Simulation summary

Task: estimate the r2SCAN result for an In atom (bonded to 5 O; 3.30 Å from the defect) at an O vacancy holding one H (charge +1; as H on metal; the missing O was bonded to 1 Ga and 2 Zn; nearest metals Zn at 1.9 Å, Zn at 2.1 Å, Ga at 2.1 Å, Zn at 2.8 Å and In at 3.3 Å) in amorphous InGaZnO<sub>4</sub> (remark: not checked against measurements; a learned potential made the glass; includes a lasting rearrangement of the glass; without the cell's charged background, about 0.2 eV higher per unit of positive charge; with the core hole its sign may differ).
Answer: In 1s BE shift (initial state only) vs. mean In BE of the defect-free film 0.09 eV and initial-state In 1s core-level shift (CLS) from the same atom's binding energy in the pristine structure 0.17 eV

Task: estimate the r2SCAN result for an In atom (bonded to 6 O; 3.56 Å from the defect) at an O vacancy (charge 0; the missing O was bonded to 1 In, 1 Ga and 2 Zn; nearest metals Zn at 1.6 Å, Ga at 1.8 Å, Zn at 1.8 Å, In at 2.9 Å and Zn at 3.4 Å) in amorphous In-Ga-Zn oxide (In:Ga:Zn = 2:1:2) (remark: not checked against measurements; a learned potential made the glass; with the core hole its sign may differ).
Answer: In 1s BE shift (initial state only) vs. mean In BE of the defect-free film -0.24 eV and initial-state In 1s core-level shift (CLS) from the same atom's binding energy in the pristine structure -0.21 eV

Q: What does r2SCAN give for an In atom (bonded to 6 O; 3.72 Å from the defect) at an O vacancy holding one H (charge +1; as H on metal; the missing O was bonded to 3 In; nearest metals In at 2.0 Å, In at 2.2 Å, In at 2.5 Å, In at 3.2 Å and In at 3.7 Å) in amorphous In<sub>2</sub>O<sub>3</sub> (remark: not checked against measurements; a learned potential made the glass; without the cell's charged background, about 0.2 eV higher per unit of positive charge; with the core hole its sign may differ)?
A: The In 1s BE shift (initial state only) vs. mean In BE of the defect-free film is -0.03 eV and the initial-state In 1s core-level shift (CLS) from the same atom's binding energy in the pristine structure is 0.09 eV.

Task: estimate the r2SCAN result for an In atom (bonded to 5 O and 1 H; to 5 O without the defect; 2.29 Å from the defect) at interstitial H (charge -1; as H on metal; nearest metals In at 1.8 Å, In at 2.3 Å, In at 2.4 Å, Zn at 2.7 Å and In at 3.4 Å) in amorphous phase of In-Ga-Zn-O with 5:1:3 cation stoichiometry (remark: not checked against measurements; a learned potential made the glass; usually not the lowest form at this charge; includes a lasting rearrangement of the glass; without the cell's charged background, about 0.2 eV higher per unit of positive charge; with the core hole its sign may differ).
Answer: In 1s BE shift (initial state only) vs. mean In BE of the defect-free film -0.26 eV and initial-state In 1s core-level shift (CLS) from the same atom's binding energy in the pristine structure -0.23 eV

Task: estimate the r2SCAN result for an In atom (bonded to 6 O; 3.65 Å from the defect) at an O vacancy holding one H (charge -1; as H on metal; the missing O was bonded to 3 In and 1 Zn; nearest metals Ga at 1.6 Å, In at 1.7 Å, In at 2.4 Å, Zn at 3.0 Å and In at 3.6 Å) in amorphous In-Ga-Zn oxide (In:Ga:Zn = 2:1:1) (remark: not checked against measurements; a learned potential made the glass; metals trap two of the electrons, and in HSE06 such forms are almost never as stable as charge +1; without the cell's charged background, about 0.2 eV higher per unit of positive charge; with the core hole its sign may differ).
Answer: In 1s BE shift (initial state only) vs. mean In BE of the defect-free film 0.51 eV and initial-state In 1s core-level shift (CLS) from the same atom's binding energy in the pristine structure 0.17 eV

Q: What does r2SCAN give for an In atom (bonded to 5 O; 3.67 Å from the defect) at an O vacancy holding two H (charge 0; as two H on metals; the missing O was bonded to 2 Ga and 1 Zn; nearest metals Ga at 1.7 Å, Zn at 2.0 Å, Ga at 2.0 Å, Ga at 3.1 Å and In at 3.4 Å) in amorphous phase of In-Ga-Zn-O with 1:3:2 cation stoichiometry (remark: not checked against measurements; a learned potential made the glass; with the core hole its sign may differ)?
A: The In 1s BE shift (initial state only) vs. mean In BE of the defect-free film is -0.04 eV and the initial-state In 1s core-level shift (CLS) from the same atom's binding energy in the pristine structure is -0.13 eV.

Q: What does r2SCAN give for an In atom (neighbours O at 2.02, 2.06, 2.08 and 2.09 Å; nearest metal Ga at 3.24 Å) in amorphous phase of In-Ga-Zn-O with 4:1:1 cation stoichiometry (defect-free, quenched sample 4) (remark: not checked against measurements; a learned potential made the glass)?
A: The In 1s BE shift (initial state only) vs. mean In BE of the defect-free film is 0.37 eV.

Task: estimate the r2SCAN result for an In atom (bonded to 5 O; 3.83 Å from the defect) at interstitial H (charge -1; as H on metal; nearest metals In at 1.8 Å, In at 1.9 Å, Ga at 2.7 Å, Ga at 3.2 Å and In at 3.4 Å) in amorphous phase of In-Ga-Zn-O with 2:2:1 cation stoichiometry (remark: not checked against measurements; a learned potential made the glass; usually not the lowest form at this charge; without the cell's charged background, about 0.2 eV higher per unit of positive charge; with the core hole its sign may differ).
Answer: In 1s BE shift (initial state only) vs. mean In BE of the defect-free film -0.40 eV and initial-state In 1s core-level shift (CLS) from the same atom's binding energy in the pristine structure -0.06 eV

Q: What does r2SCAN give for an In atom (bonded to 5 O; 2.92 Å from the defect) at an O vacancy holding one H (charge +1; as H on metal; the missing O was bonded to 3 In; nearest metals In at 2.1 Å, In at 2.3 Å, In at 2.4 Å, In at 2.9 Å and Zn at 3.2 Å) in amorphous phase of In-Ga-Zn-O with 10:1:1 cation stoichiometry (remark: not checked against measurements; a learned potential made the glass; without the cell's charged background, about 0.2 eV higher per unit of positive charge; with the core hole its sign may differ)?
A: The In 1s BE shift (initial state only) vs. mean In BE of the defect-free film is 0.24 eV and the initial-state In 1s core-level shift (CLS) from the same atom's binding energy in the pristine structure is 0.08 eV.

Q: What does r2SCAN give for an In atom (bonded to 6 O; 3.50 Å from the defect) at an O vacancy (charge 0; the missing O was bonded to 2 In and 1 Ga; nearest metals Ga at 1.6 Å, In at 1.8 Å, In at 1.9 Å, In at 3.1 Å and Ga at 3.3 Å) in amorphous phase of In-Ga-Zn-O with 4:2:3 cation stoichiometry (remark: not checked against measurements; a learned potential made the glass; with the core hole its sign may differ)?
A: The In 1s BE shift (initial state only) vs. mean In BE of the defect-free film is -0.01 eV and the initial-state In 1s core-level shift (CLS) from the same atom's binding energy in the pristine structure is 0.02 eV.

Q: What does r2SCAN give for an In atom (bonded to 5 O; 3.41 Å from the defect) at interstitial H (charge +1; as a hydroxyl; nearest metals Ga at 2.4 Å, Zn at 2.8 Å, In at 2.8 Å, In at 3.4 Å and In at 3.5 Å) in amorphous phase of In-Ga-Zn-O with 2:3:1 cation stoichiometry (remark: not checked against measurements; a learned potential made the glass; without the cell's charged background, about 0.2 eV higher per unit of positive charge; with the core hole its sign may differ)?
A: The In 1s BE shift (initial state only) vs. mean In BE of the defect-free film is 0.03 eV and the initial-state In 1s core-level shift (CLS) from the same atom's binding energy in the pristine structure is 0.03 eV.

Q: What does r2SCAN give for an In atom (bonded to 5 O; 3.75 Å from the defect) at an O vacancy (charge +2; the missing O was bonded to 2 In and 2 Zn; nearest metals Zn at 2.1 Å, In at 2.3 Å, In at 2.5 Å, Zn at 3.0 Å and Zn at 3.1 Å) in a-In-Zn-O (cation ratio In:Zn = 1:1) (remark: not checked against measurements; a learned potential made the glass; without the cell's charged background, about 0.2 eV higher per unit of positive charge; with the core hole its sign may differ)?
A: The In 1s BE shift (initial state only) vs. mean In BE of the defect-free film is -0.24 eV and the initial-state In 1s core-level shift (CLS) from the same atom's binding energy in the pristine structure is -0.10 eV.